DFT results

subsurface interstitial O under the stepped Ir(211) surface, 1.4 O atoms/nm², most stable site 2.15 to 4.3 Å deep | rev-vdW-DF2 | signed vertical distance of O above the clean slab's top atoms: -2.98 Å | nearest-neighbor O–Ir distance: 1.95 Å | q_Bader(O): -0.85 e